Computed values

Task: estimate the optB88-vdW//r²SCAN+rVV10 result for the reaction [C5H14NSi]* + HfCl4 → Cl* + [C5H14NSi]HfCl3* at a full inhibitor layer of (dimethylamino)trimethylsilane (bound by SiMe3(NMe2) → SiC5H14N* + ½ H2; 2.2 per nm²) on bare Ru(101̄0) slab (cell footprint 0.92 nm²) (remark: not checked against measurements; a product has no bond to the surface, and might desorb; its electronic state is in doubt; r2SCAN+rVV10's magnetism here may be an artefact).
Answer: reaction energy (from the separated reactants to the adsorbed products) -0.53 eV

Task: estimate the HSE06-D3(BJ)//r²SCAN+rVV10 result for the reaction Ru(C6H6)(chd·H)* + H2 → RuH(C6H6)* + chd·H2 on amorphous HfO₂ with 6.7 OH per nm² after the reaction O-H* + Ru(C₆H₆)(chd) → O-Ru(C₆H₆)(chd·H)* (cell footprint 1.19 nm²) (remark: not checked against measurements; one patch of a glass that a learned potential made; other bonds change too).
Answer: reaction energy (from the separated reactants to the adsorbed products) 0.00 eV, reaction energy (from the separated reactants to the separated products) 0.54 eV and desorption energy of the gaseous product 0.54 eV

Q: What does r²SCAN+rVV10 give for the reaction MoO2Cl2 → MoOCl2* + O* at a full inhibitor layer of aniline (bound by aniline → C6H6N* + ½ H2; 2.7 per nm²) on bare W(110) slab (cell footprint 1.48 nm²) (remark: not checked against measurements; other bonds change too)?
A: The reaction energy (from the separated reactants to the adsorbed products) is -3.45 eV.

Q: What does rev-vdW-DF2//r²SCAN+rVV10 give for the reaction Mo(CO)6 → Mo(CO)5* + CO* at a full inhibitor layer of 3-hexyne (bound by hexyne → C6H9* + ½ H2; 3.3 per nm²), less one molecule per cell, on bare Mo(110) slab (cell footprint 1.54 nm²) (remark: not checked against measurements; other bonds change too; the inhibitors move aside, over an unknown barrier)?
A: The reaction energy (from the separated reactants to the adsorbed products) is -3.06 eV.